NiPdAg$_{4}$ (space group Pmmm), constrained to the PtPdAg$_{4}$ lattice by DFT-PBEsol -> calculated energy band gap 0.00 eV
NaLiZnSnSe4 (space group Pc) by PBEsol+D3(BJ) -> calculated energy band gap 1.45 eV
Ni$_{2}$Ga$_{2}$Al (space group P$\bar{3}$m1), under biaxial strain of +1% in the (0001) plane by HSE12 -> calculated energy band gap 0.00 eV
Co$_{5}$Pt (space group Cmmm) by DFT-HSE06 -> calculated energy band gap 0.00 eV
Mg$_{3}$ZnO$_{4}$ (space group P4/mmm), -1.5% uniaxial strain parallel to [100] by DFT-HSE06 -> calculated energy band gap 4.50 eV
PtAuAg$_{2}$ (space group R3m) by SOGGA -> calculated energy band gap 0.00 eV
hexagonal Ac$_{2}$O$_{3}$, pressure: 8 GPa by r²SCAN+SOC -> calculated energy band gap 4.09 eV
double perovskite Ba2MgWO6 (space group Fm-3m) by DFT-HSE06 -> calculated energy band gap 4.37 eV
CaCuF$_{6}$ (space group R$\bar{3}$), under biaxial strain of -0.8% in the (0001) plane by DFT-r2SCAN -> calculated energy band gap 0.00 eV
Se2I2BrCl (space group P1) by GW (G0W0@r²SCAN) -> calculated energy band gap 2.07 eV
NaLiZnPbSe$_{4}$ (space group Pc) by r²SCAN+rVV10+SOC -> calculated energy band gap 0.98 eV
Sr$_{2}$TeCl$_{2}$ (space group P$\bar{3}$m1) by GLLB-SC -> calculated energy band gap 5.49 eV
InGaMgO$_{4}$ (space group R3m) by DFT-HSE06 -> calculated energy band gap 3.73 eV
SnGeO4 (space group P21212) by DD-RSH-CAM -> calculated energy band gap 4.72 eV
HfWRuC (space group P$\bar{6}$m2), constrained to the TiWRuC lattice by DFT-r2SCAN -> calculated energy band gap 0.00 eV
Pb7SnSe8 (space group Fm-3m), on the lattice of Pb7SnS8 by DFT (LDA) -> calculated energy band gap 0.00 eV